formula & space group & system & method & work function [eV] \\
\hline
tetragonal tungsten digermanide (WGe$_2$) & I4/mmm & (100) slab, film 14.9 angstroms in thickness & PBEsol & 4.8 \\